Relaxed structures from a DFT study of these cases:
- N on O's site with added F near the interface of amorphous Al2O3 on amorphous InGaZnO4
- N on O's site near the interface of amorphous Al2O3 on amorphous InGaZnO4

They can include metastable forms and reference structures, such as a clean host or a free molecule. Learned potentials proposed many of the starting structures, and made any amorphous part.

A periodic cell (Al52FGa20In20NO157Zn20, charge +3, net moment 1 μB), relaxed in r2SCAN:
271
Lattice="11 0 0 0 11 0 0 0 25.6374" pbc="T T T"
O 7.596 9.428 0.24
O 0.276 9.9 0.227
Ga 8.3 3.7 0.311
In 2.553 3.89 0.479
Zn 3.542 0.526 0.649
Zn 6.972 0.205 0.657
O 5.732 7.126 0.737
Ga 5.666 5.2 1.052
O 8.992 5.267 1.087
In 10.958 6.102 1.074
In 3.524 7.423 1.093
O 1.369 7.706 1.114
In 9.443 9.038 1.059
O 5.829 3.116 1.169
O 3.824 5.321 1.288
O 3.38 9.765 1.49
O 3.069 2.158 1.626
O 9.094 2.59 1.567
O 0.42 0.942 1.732
Zn 10.992 2.862 1.663
Zn 1.516 9.659 1.793
O 0.946 4.461 2.138
O 5.869 0.162 2.362
O 9.783 7.461 2.489
O 8.839 10.515 2.479
Ga 5.812 2.008 2.568
O 6.421 5.323 2.803
Zn 8.609 5.707 2.978
O 4.28 7.668 3.049
Ga 10.421 0.219 3.086
Ga 2.82 1.951 3.415
In 4.296 9.829 3.369
Zn 8.827 2.759 3.452
O 0.514 9.697 3.473
O 1.371 6.761 3.688
O 7.164 1.97 3.835
Ga 10.964 7.904 3.844
O 4.6 2.539 3.883
Ga 1.498 4.904 3.869
In 6.144 7.155 3.885
Zn 5.073 4.525 4.003
O 2.903 0.269 4.081
In 7.393 10.829 4.123
O 9.466 4.376 4.239
O 1.668 2.998 4.349
O 10.175 1.444 4.422
O 6.048 9.213 4.448
O 3.315 5.077 4.554
Zn 3.133 7.054 4.573
O 7.993 6.686 4.745
Zn 1.701 10.043 5.058
O 3.2 8.871 5.233
O 8.841 10.091 5.441
Ga 5.641 2.208 5.503
Zn 10.951 3.175 5.473
O 6.198 3.997 5.582
O 10.721 8.088 5.626
O 0.896 4.963 5.766
O 5.14 6.703 5.774
O 6.426 0.639 5.913
In 8.354 4.749 5.964
In 8.702 8.124 6.217
In 2.705 3.931 6.275
In 4.977 8.678 6.345
In 9.831 0.659 6.381
O 3.979 2.166 6.522
Zn 0.284 6.518 6.669
O 0.862 10.697 6.733
O 9.483 2.843 6.783
Zn 2.389 0.975 7.042
O 1.239 2.583 7.112
Zn 5.693 5.327 7.1
O 9.378 6.281 7.222
O 6.944 8.65 7.283
O 4.564 10.259 7.578
O 1.554 7.6 7.671
In 6.641 10.838 7.842
O 4.004 4.357 7.925
O 7.423 4.49 7.85
Ga 0.786 9.248 7.946
O 8.603 0.625 8.038
Ga 4.32 2.469 8.427
In 8.066 2.635 8.518
O 6.031 1.797 8.652
O 10.112 9.074 8.709
O 3.066 1.102 8.899
In 0.248 3.003 8.873
Zn 8.724 5.529 8.932
O 5.767 6.175 8.933
Ga 3.786 10.148 9.22
In 6.676 8.023 9.295
O 1.971 9.664 9.422
Zn 2.031 7.288 9.46
O 9.513 3.855 9.646
Ga 4.425 5.146 9.619
O 10.785 1.133 9.729
O 4.609 8.536 9.738
O 7.208 9.972 9.753
O 1.712 3.881 10.035
In 9.096 10.876 10.014
Zn 1.508 0.462 10.099
O 8.382 7.003 10.19
Ga 10.011 7.966 10.221
O 4.511 3.329 10.266
O 3.264 6.271 10.474
O 0.388 6.803 10.464
F 4.681 0.032 10.614
O 7.928 1.717 10.574
Zn 5.982 1.779 10.724
Ga 2.898 2.97 11.214
Ga 4.492 7.601 11.309
O 9.847 9.411 11.398
O 2.134 1.365 11.68
In 9.187 2.888 11.716
In 1.112 5.231 11.657
O 5.58 6.24 11.935
Zn 7.576 6.357 11.982
N 2.518 8.113 12.138
O 0.022 3.537 12.355
O 8.25 4.647 12.438
O 5.114 1.621 12.47
O 2.848 4.243 12.526
O 5.037 8.831 12.604
Zn 5.075 10.73 12.652
O 10.004 1.128 12.841
O 2.561 7.048 12.795
Ga 0.824 1.462 12.983
Zn 4.442 5.067 13.022
O 7.969 7.974 13.127
Ga 9.502 9.065 13.162
Ga 1.746 9.278 13.47
O 0.211 8.302 13.625
O 0.398 5.645 13.672
Ga 5.896 2.323 13.92
O 7.72 2.368 13.872
Ga 6.394 8.578 13.872
O 1.491 10.953 13.978
O 5.881 4.2 14.079
Al 7.888 4.209 14.096
Al 0.065 4.008 14.172
O 6.334 10.397 14.215
O 1.011 2.543 14.413
O 9.414 10.046 14.68
Al 0.432 6.958 14.779
In 9.255 1.169 14.856
O 9.457 3.807 14.934
O 2.978 9.145 14.93
O 7.547 5.688 15.098
O 4.011 5.828 15.121
O 5.637 7.628 15.336
Al 5.761 5.542 15.449
O 5.346 1.619 15.546
Al 3.637 7.57 15.537
O 1.926 6.854 15.672
Al 2.007 10.507 15.73
Al 6.215 0.071 15.824
O 3.076 3.492 15.881
O 10.127 7.294 15.873
Al 2.418 5.122 16.033
Al 1.428 2.58 16.137
O 0.673 4.344 16.085
Al 9.777 9.085 16.142
O 7.851 0.444 16.343
Al 8.513 6.619 16.299
O 2.323 1.078 16.352
O 8.103 8.419 16.39
O 0.473 9.746 16.358
Al 4.556 2.888 16.549
O 10.537 1.939 16.573
Al 9.783 3.629 16.751
O 5.681 4.274 16.772
O 5.476 9.812 16.829
Al 6.465 8.254 16.984
O 8.014 2.942 17.325
O 8.977 5.205 17.306
O 6.847 6.466 17.44
O 3.912 7.725 17.357
Al 7.23 4.509 17.641
O 2.719 10.167 17.62
O 2.466 5.299 17.826
Al 7.881 1.287 17.882
Al 4.19 9.373 17.937
O 4.272 2.063 18.04
O 1.549 2.637 18.085
Al 0.96 9.637 18.061
Al 2.633 1.13 18.19
Al 2.689 6.922 18.39
O 10.349 3.577 18.549
O 10.144 9.157 18.517
Al 10.884 1.833 18.641
O 1.333 8.005 18.581
O 6.454 0.592 18.686
Al 1.153 4.345 18.662
O 0.893 0.241 18.827
O 9.313 0.896 18.833
O 6.679 8.552 18.77
O 0.135 5.794 19.059
Al 7.209 6.859 19.232
Al 10.666 7.497 19.231
Al 9.427 5.066 19.265
O 7.452 4.808 19.389
O 8.957 6.904 19.434
Al 5.109 1.577 19.53
O 4.518 9.391 19.695
Al 9.455 10.353 19.667
Al 6.367 10.023 19.841
O 3.318 0.916 19.911
O 3.458 6.774 19.957
O 1.911 4.234 20.336
O 5.937 6.431 20.408
O 0.446 1.926 20.452
O 5.985 2.84 20.499
O 7.985 10.211 20.545
Al 0.981 0.213 20.719
Al 6.148 4.656 20.817
Al 4.839 7.799 20.785
O 5.546 0.392 20.916
O 2.101 9.784 20.875
O 9.722 4.659 20.982
Al 2.96 5.477 21.024
O 0.125 7.529 21.027
Al 3.771 10.541 20.983
O 10.478 10.306 21.064
Al 1.337 2.983 21.472
O 6.178 8.825 21.493
O 4.355 4.6 21.663
Al 1.738 8.275 21.847
Al 6.584 1.663 21.852
Al 10.993 5.67 21.85
O 1.715 6.346 22.012
O 3.607 8.181 22.07
O 8.252 2.303 22.247
Al 7.592 9.618 22.17
O 7.16 4.841 22.333
Al 8.799 4.122 22.405
O 0.993 0.488 22.524
O 2.72 2.436 22.489
O 0.508 4.002 22.629
O 3.866 10.905 22.79
Al 4.149 3.372 22.936
Al 10.609 10.248 22.88
O 6.983 0.089 23.042
O 9.071 9.052 22.975
O 5.613 2.402 23.146
O 9.768 5.939 23.097
Al 2.466 0.85 23.316
O 0.786 8.887 23.281
O 5.008 6.375 23.684
Al 4.162 7.859 23.695
Al 6.574 5.724 23.758
Al 9.25 7.448 23.777
Al 5.349 10.77 23.773
Al 8.692 1.674 23.869
O 9.995 0.503 24.174
O 9.317 3.508 24.169
O 7.565 7.136 24.219
Al 0.099 3.9 24.317
O 5.366 9.072 24.295
O 4.051 3.435 24.697
O 2.804 7.979 24.758
O 2.132 0.516 24.961
Al 5.705 2.588 25.029
Al 1.042 8.388 25.019
O 6.697 4.547 25.117
O 5.208 0.765 25.24
O 7.508 1.911 25.177
O 1.015 5.129 25.153
O 10.273 7.65 25.203
O 0.579 2.559 25.34
Al 6.556 8.171 25.266
Al 0.435 0.729 25.51

A periodic cell (Al52FGa20In20NO157Zn20, charge +2), relaxed in r2SCAN:
271
Lattice="11 0 0 0 11 0 0 0 25.6374" pbc="T T T"
O 7.577 9.423 0.248
O 0.273 9.904 0.226
Ga 8.296 3.706 0.3
In 2.552 3.889 0.461
Zn 6.955 0.206 0.621
Zn 3.542 0.529 0.632
O 5.733 7.134 0.738
Ga 5.664 5.207 1.033
In 9.434 9.041 1.034
O 8.982 5.269 1.099
In 10.948 6.107 1.061
In 3.526 7.426 1.077
O 1.367 7.706 1.111
O 5.834 3.119 1.163
O 3.822 5.321 1.284
O 3.378 9.782 1.498
O 3.077 2.162 1.624
O 9.087 2.592 1.566
Zn 10.985 2.871 1.649
O 0.422 0.95 1.728
Zn 1.513 9.655 1.775
O 0.933 4.468 2.144
O 5.876 0.162 2.361
O 9.776 7.468 2.482
O 8.849 10.503 2.486
Ga 5.812 2.009 2.555
O 6.411 5.324 2.796
Zn 8.607 5.709 2.976
O 4.27 7.674 3.044
Ga 10.428 0.221 3.075
Ga 2.819 1.948 3.407
Zn 8.825 2.759 3.445
In 4.295 9.836 3.367
O 0.525 9.703 3.472
O 1.367 6.763 3.699
O 7.159 1.976 3.836
Ga 10.962 7.912 3.824
O 4.602 2.539 3.876
Ga 1.496 4.905 3.864
In 6.134 7.154 3.869
Zn 5.068 4.522 3.988
O 2.912 0.278 4.106
In 7.395 10.828 4.108
O 9.461 4.372 4.246
O 1.673 2.997 4.348
O 10.175 1.439 4.422
O 6.048 9.211 4.446
O 3.314 5.077 4.552
Zn 3.13 7.055 4.568
O 7.981 6.68 4.736
Zn 1.7 10.038 5.056
O 3.199 8.869 5.237
O 8.828 10.09 5.448
Ga 5.652 2.206 5.488
Zn 10.946 3.171 5.463
O 6.194 4 5.579
O 10.704 8.086 5.606
O 0.895 4.956 5.765
O 5.141 6.703 5.774
O 6.438 0.638 5.908
In 8.342 4.743 5.962
In 8.69 8.118 6.198
In 2.706 3.918 6.263
In 4.978 8.677 6.343
In 9.83 0.653 6.38
O 3.988 2.16 6.515
Zn 0.27 6.519 6.635
O 0.863 10.688 6.738
O 9.483 2.835 6.783
Zn 2.399 0.967 7.025
O 1.24 2.569 7.101
Zn 5.686 5.325 7.102
O 9.37 6.279 7.214
O 6.943 8.64 7.283
O 1.539 7.604 7.643
O 4.566 10.272 7.559
In 6.65 10.831 7.835
O 4.001 4.349 7.918
O 7.42 4.485 7.852
O 8.608 0.617 8.043
Ga 0.788 9.253 7.966
Ga 4.327 2.457 8.415
In 8.072 2.63 8.519
O 6.04 1.788 8.646
O 10.12 9.068 8.729
O 3.067 1.093 8.891
In 0.251 2.98 8.867
Zn 8.73 5.522 8.929
O 5.76 6.16 8.948
Ga 3.791 10.159 9.205
In 6.687 8.009 9.294
Zn 2.026 7.22 9.398
O 1.983 9.655 9.435
O 9.521 3.849 9.637
Ga 4.418 5.121 9.623
O 10.789 1.109 9.714
O 4.611 8.532 9.683
O 7.21 9.961 9.748
O 1.724 3.836 10.03
In 9.095 10.868 10.025
Zn 1.51 0.452 10.106
O 8.396 6.995 10.189
Ga 10.022 7.965 10.245
O 4.517 3.306 10.251
O 3.223 6.229 10.454
O 0.432 6.839 10.509
F 4.691 0.034 10.607
O 7.936 1.716 10.578
Zn 5.992 1.788 10.723
Ga 2.918 2.937 11.222
Ga 4.451 7.603 11.245
O 9.845 9.409 11.414
In 1.146 5.208 11.64
O 2.134 1.342 11.69
In 9.182 2.893 11.735
O 5.55 6.285 11.931
Zn 7.548 6.373 11.99
O 0.003 3.576 12.35
O 8.22 4.655 12.417
N 2.85 8.009 12.373
O 5.109 1.658 12.468
O 2.873 4.225 12.507
O 5.005 8.882 12.579
Zn 5.073 10.777 12.667
O 10.01 1.135 12.848
Ga 0.835 1.427 13.014
Zn 4.418 5.119 13.065
O 2.735 7.013 13.092
O 7.95 8.004 13.105
Ga 9.535 9.048 13.187
Ga 1.831 9.277 13.442
O 0.277 8.301 13.581
O 0.513 5.653 13.674
Ga 5.885 2.358 13.932
O 7.715 2.383 13.872
Ga 6.372 8.588 13.868
O 1.498 10.934 13.992
O 5.872 4.226 14.081
Al 7.885 4.232 14.088
Al 0.089 4.027 14.171
O 6.325 10.408 14.208
O 1.04 2.561 14.392
O 9.431 10.03 14.699
Al 0.482 6.982 14.776
In 9.242 1.157 14.863
O 9.465 3.846 14.905
O 2.986 9.144 14.978
O 7.54 5.718 15.065
O 4.009 5.831 15.171
O 5.622 7.644 15.323
O 5.329 1.62 15.54
Al 5.769 5.565 15.497
Al 3.612 7.567 15.593
Al 6.193 0.072 15.827
O 1.912 6.854 15.768
O 10.112 7.297 15.801
Al 2 10.491 15.753
O 3.07 3.489 15.887
Al 1.421 2.574 16.135
O 0.671 4.337 16.082
Al 2.411 5.117 16.076
Al 9.782 9.073 16.181
O 7.833 0.43 16.336
Al 8.515 6.618 16.282
O 2.31 1.073 16.356
O 8.102 8.411 16.405
O 0.477 9.728 16.375
O 10.527 1.938 16.523
Al 4.539 2.877 16.566
Al 9.782 3.627 16.735
O 5.684 4.245 16.768
O 5.459 9.808 16.822
Al 6.454 8.254 16.981
O 8.009 2.918 17.299
O 8.946 5.187 17.268
O 6.8 6.45 17.399
O 3.918 7.713 17.395
Al 7.228 4.477 17.638
O 2.718 10.17 17.634
Al 7.868 1.272 17.88
O 2.501 5.272 17.858
Al 4.184 9.367 17.951
O 4.257 2.048 18.055
O 1.532 2.638 18.085
Al 0.958 9.626 18.087
Al 2.614 1.119 18.205
Al 2.678 6.904 18.43
O 10.323 3.561 18.534
O 10.143 9.156 18.51
O 1.346 8.012 18.611
O 6.438 0.58 18.678
Al 10.875 1.838 18.664
Al 1.144 4.356 18.673
O 0.884 0.247 18.825
O 9.306 0.888 18.817
O 6.652 8.538 18.761
O 0.116 5.803 18.92
Al 9.441 5.094 19.225
Al 7.192 6.842 19.209
Al 10.673 7.488 19.304
O 7.439 4.8 19.371
O 8.932 6.902 19.359
Al 5.095 1.554 19.549
O 4.51 9.382 19.702
Al 9.451 10.346 19.662
Al 6.351 10.009 19.848
O 3.31 0.887 19.928
O 3.439 6.762 20.002
O 1.881 4.266 20.36
O 5.933 6.423 20.4
O 0.446 1.933 20.451
O 5.993 2.827 20.493
O 7.975 10.197 20.526
Al 0.967 0.217 20.727
Al 6.156 4.649 20.813
Al 4.832 7.786 20.79
O 5.553 0.381 20.925
O 9.754 4.739 20.943
O 2.048 9.763 20.867
O 0.09 7.504 21.029
Al 3.724 10.48 21.002
Al 2.945 5.484 21.109
O 10.439 10.375 21.074
Al 1.299 3.009 21.481
O 6.185 8.812 21.494
O 4.378 4.588 21.666
Al 6.608 1.67 21.843
Al 0.041 5.796 21.819
Al 1.654 8.181 21.796
O 3.605 8.252 22.048
O 8.276 2.334 22.246
O 1.804 6.29 22.184
Al 7.596 9.622 22.158
O 7.191 4.85 22.32
Al 8.879 4.194 22.393
O 0.989 0.491 22.532
O 2.694 2.465 22.5
O 0.406 3.966 22.624
O 3.855 10.928 22.791
Al 4.15 3.365 22.926
Al 10.608 10.243 22.87
O 6.994 0.097 23.034
O 9.062 9.068 22.99
O 5.615 2.394 23.14
O 9.774 5.923 23.102
Al 2.457 0.867 23.311
O 0.774 8.881 23.279
Al 6.58 5.732 23.731
O 5.023 6.417 23.672
Al 4.142 7.888 23.666
Al 5.351 10.787 23.747
Al 9.26 7.449 23.752
Al 8.706 1.703 23.862
O 9.998 0.519 24.185
O 9.307 3.523 24.21
O 7.575 7.137 24.215
Al 0.09 3.915 24.317
O 5.361 9.091 24.283
O 4.058 3.435 24.692
O 2.816 8.012 24.772
O 2.127 0.53 24.96
Al 5.712 2.594 25.016
Al 1.044 8.39 24.999
O 6.686 4.557 25.105
O 5.208 0.769 25.232
O 7.505 1.913 25.17
O 1.016 5.131 25.162
O 10.269 7.648 25.198
Al 6.545 8.169 25.239
O 0.586 2.573 25.347
Al 0.427 0.737 25.497

A periodic cell (Al52FGa20In20NO157Zn20, charge -1, net moment 1 μB), relaxed in r2SCAN:
271
Lattice="11 0 0 0 11 0 0 0 25.6374" pbc="T T T"
O 7.587 9.482 0.242
Ga 8.315 3.763 0.332
O 0.294 9.917 0.262
In 2.582 3.953 0.494
Zn 6.949 0.254 0.678
Zn 3.579 0.528 0.682
O 5.735 7.19 0.76
Ga 5.704 5.294 1.107
O 8.962 5.34 1.138
In 3.579 7.496 1.114
In 9.418 9.087 1.08
O 5.861 3.226 1.195
In 10.94 6.144 1.187
O 1.381 7.712 1.18
O 3.847 5.371 1.341
O 3.093 2.203 1.628
O 9.111 2.67 1.614
O 3.352 9.798 1.596
Zn 0.015 2.896 1.659
O 0.425 0.972 1.756
Zn 1.477 9.634 1.87
O 0.934 4.495 2.192
O 5.824 0.29 2.343
O 8.802 10.611 2.463
Ga 5.807 2.116 2.594
O 9.645 7.555 2.583
O 6.386 5.525 2.908
Zn 8.445 5.83 3.003
Ga 10.373 0.304 3.095
O 4.249 7.665 3.133
Ga 2.836 2.03 3.421
Zn 8.848 2.877 3.508
O 0.405 9.735 3.521
In 4.271 9.857 3.491
O 7.167 2.078 3.846
O 1.037 6.72 3.796
O 4.584 2.682 3.896
Zn 4.964 4.683 4.002
Ga 1.332 4.866 3.99
Ga 10.731 8.006 4.025
O 2.915 0.358 4.109
In 7.362 10.903 4.124
O 1.594 2.987 4.321
O 9.345 4.54 4.278
In 6.01 7.291 4.311
Zn 2.857 7.123 4.369
O 6.037 9.346 4.403
O 10.081 1.462 4.49
O 3.185 5.171 4.612
O 7.904 6.867 5.03
Zn 1.628 10.253 5.045
O 2.962 8.868 5.166
Ga 5.664 2.405 5.525
O 8.743 10.03 5.457
Zn 0.1 2.919 5.637
O 6.147 4.208 5.565
O 10.639 8.14 5.839
O 6.423 0.806 5.891
O 0.827 4.86 5.91
In 8.254 4.944 5.984
O 4.997 6.824 6.138
In 2.765 4.067 6.443
In 9.707 0.532 6.481
O 4.088 2.359 6.611
In 8.608 8.233 6.641
Zn 0.24 6.478 6.728
O 0.738 10.738 6.688
O 9.669 2.635 7.008
In 3.871 8.329 6.992
O 1.452 2.498 7.148
Zn 2.673 0.912 7.197
Zn 5.658 5.435 7.388
O 9.375 6.253 7.362
O 4.003 10.416 7.426
O 1.728 7.587 7.562
O 6.88 8.79 7.724
Ga 0.701 9.177 7.729
In 6.221 10.826 7.688
O 7.394 4.426 7.839
O 8.348 0.401 8.095
O 4.005 4.546 8.098
In 8.057 2.533 8.532
Ga 4.383 2.696 8.548
O 10.02 8.934 8.533
O 6.04 1.878 8.602
In 0.198 2.988 8.76
Zn 8.568 5.488 9.027
O 4.107 8.287 9.108
O 3.201 1.277 9.184
O 1.769 9.717 9.193
O 5.947 6.188 9.293
Ga 3.701 10.168 9.42
Zn 2.23 7.52 9.529
O 10.793 1.106 9.56
O 9.453 3.789 9.655
In 6.286 8.251 9.688
O 5.534 10.449 9.773
O 1.674 3.833 9.952
In 9.227 10.822 9.965
Zn 1.463 0.402 10.07
Ga 10.049 7.88 10.127
Ga 4.686 5.238 10.21
O 0.527 6.824 10.334
O 8.443 6.96 10.261
O 4.566 3.388 10.37
Zn 6.08 1.226 10.536
O 8.012 1.528 10.553
F 7.731 9.532 10.61
O 3.207 6.33 10.794
Ga 2.886 2.871 11.061
O 10.212 9.389 11.253
In 1.17 5.185 11.538
N 3.223 9.857 11.487
O 2.105 1.312 11.627
In 9.201 2.783 11.692
Zn 7.662 6.238 11.939
O 5.472 5.749 12.024
Ga 4.308 7.195 12.046
O 5.681 8.446 11.996
O 5.199 1.272 12.24
O 0.015 3.493 12.298
O 8.197 4.497 12.407
Zn 4.907 10.369 12.367
O 2.809 4.07 12.479
O 10.087 0.982 12.748
Ga 2.072 9.184 12.844
Ga 0.887 1.3 12.959
Ga 9.78 9 12.994
O 8.272 7.83 13.107
Zn 4.366 4.601 13.35
O 0.516 8.249 13.347
O 3.244 7.752 13.41
O 0.548 5.558 13.558
Ga 5.983 1.991 13.684
Ga 6.655 8.468 13.696
O 7.823 2.149 13.751
O 1.556 10.695 13.805
O 6.268 10.237 14.001
O 5.931 3.795 14.056
Al 0.109 3.93 14.089
Al 7.802 4.029 14.054
O 0.98 2.392 14.388
O 9.539 9.933 14.546
Al 0.614 6.946 14.553
In 9.372 1.08 14.78
O 9.469 3.739 14.852
O 7.506 5.583 14.988
O 4.132 5.697 15.149
Al 3.626 7.497 15.208
O 5.734 7.613 15.15
O 5.375 1.447 15.396
O 3.211 9.301 15.463
Al 1.849 10.445 15.515
O 1.992 6.756 15.582
O 10.206 7.223 15.556
Al 6.295 10.951 15.621
Al 5.837 5.697 15.725
O 3.11 3.381 15.823
O 0.717 4.25 16.008
Al 2.471 5.047 16.04
Al 9.851 8.964 15.998
Al 1.452 2.479 16.123
Al 8.632 6.504 16.056
O 7.915 0.322 16.211
O 2.252 0.907 16.345
O 8.203 8.271 16.327
Al 4.638 2.758 16.428
O 0.48 9.668 16.385
O 10.553 1.862 16.526
Al 9.826 3.563 16.681
O 5.624 9.777 16.727
O 5.741 4.149 16.753
Al 6.524 8.222 16.94
Al 3.972 9.36 17.075
O 8.072 2.836 17.231
O 8.966 5.148 17.167
O 4.03 7.607 17.205
O 6.716 6.396 17.302
Al 7.288 4.374 17.603
Al 7.94 1.177 17.767
O 2.542 5.263 17.809
O 4.306 1.958 17.948
O 2.817 10.173 17.991
O 1.577 2.593 18.058
Al 1.035 9.604 18.13
Al 2.667 1.031 18.219
Al 2.84 6.917 18.361
O 10.339 3.52 18.497
O 1.41 7.926 18.495
O 6.497 0.583 18.588
O 10.251 9.117 18.63
Al 10.894 1.796 18.664
Al 1.219 4.324 18.66
O 6.797 8.518 18.684
O 9.313 0.814 18.809
O 0.879 0.239 18.857
O 0.157 5.738 18.922
Al 7.242 6.82 19.146
Al 9.483 5.057 19.218
O 7.498 4.778 19.313
O 8.987 6.848 19.294
Al 10.749 7.444 19.271
Al 5.139 1.566 19.502
Al 6.356 10.047 19.64
Al 9.443 10.278 19.702
O 4.695 9.334 19.882
O 3.378 0.953 19.96
O 3.491 6.751 19.979
O 1.941 4.237 20.349
O 5.979 6.422 20.331
O 0.463 1.942 20.466
O 6.008 2.871 20.459
O 7.925 10.034 20.503
Al 0.954 0.211 20.753
Al 6.175 4.675 20.802
O 5.679 0.427 20.871
Al 4.908 7.811 20.86
O 2.058 9.768 20.872
Al 3.766 10.468 20.928
O 9.77 4.731 20.954
O 0.133 7.498 21.006
Al 2.969 5.503 21.089
O 10.397 10.43 21.133
Al 1.332 3.013 21.495
O 4.404 4.624 21.68
Al 6.619 1.694 21.834
Al 0.051 5.805 21.822
Al 1.685 8.175 21.813
O 6.226 8.556 21.879
O 3.573 8.175 22.09
O 1.805 6.256 22.177
Al 7.574 9.574 22.182
O 8.286 2.361 22.269
O 7.205 4.892 22.323
Al 8.887 4.215 22.415
O 2.718 2.471 22.528
O 1.018 0.477 22.559
O 0.43 3.97 22.643
O 3.909 10.928 22.746
Al 4.167 3.398 22.939
Al 10.609 10.245 22.912
O 7.013 0.104 23.044
O 9.079 9.084 23.032
O 5.644 2.445 23.14
O 9.787 5.958 23.104
Al 2.507 0.849 23.31
O 0.776 8.863 23.307
Al 6.595 5.775 23.749
Al 4.162 7.902 23.699
O 5.023 6.418 23.761
Al 9.275 7.471 23.802
Al 5.373 10.797 23.762
Al 8.709 1.718 23.889
O 10.016 0.543 24.216
O 9.327 3.552 24.23
Al 0.115 3.931 24.343
O 7.6 7.153 24.286
O 5.304 9.139 24.406
O 4.077 3.487 24.704
O 2.819 8.016 24.815
O 2.174 0.528 24.971
Al 5.733 2.657 25.035
Al 1.052 8.391 25.046
O 6.716 4.599 25.121
O 5.209 0.828 25.223
O 7.519 1.956 25.203
O 0.993 5.155 25.228
O 10.277 7.664 25.262
Al 6.552 8.214 25.264
O 0.615 2.58 25.36
Al 0.47 0.747 25.519
